r2SCAN+rVV10//rev-vdW-DF2 predicts that HF adsorbed on Rh(111) precovered with 11.9 F per nm² (1.01 nm² cell) (remark: the same calculation in rev-vdW-DF2 missed its lab check on clean surfaces; an adsorbed state may be short-lived; the slab's lower magnetic state isn't used; it binds differently on the clean surface) has a change in adsorbate binding energy from the clean surface (positive = weakened, negative = strengthened) of -0.57 eV.
RPBE//rev-vdW-DF2 gives H* on chd-precovered Ru(10-15) (1.2 chd nm⁻²) (1.69 nm² cell, chd: 1,3-cyclohexadiene) (remark: the same calculation in rev-vdW-DF2 missed its lab check on clean surfaces; the clean surface's cell may differ in width) a change in adsorbate binding energy from the clean surface (positive = weakened, negative = strengthened) of 0.03 eV.
optB88-vdW//rev-vdW-DF2 predicts that MoO2Br2 adsorbed on the Mo(321) surface precovered with 10.8 × 10^14 O atoms/cm² (in-plane cell area 1.11 nm²) (remark: the same calculation in rev-vdW-DF2 missed its lab check on clean surfaces; the layer rearranges into a higher form than its reference, and a lower one may exist; an adsorbed state may be short-lived; it may split as it lands) has a change in adsorbate binding energy from the clean surface (positive = weakened, negative = strengthened) of 3.00 eV.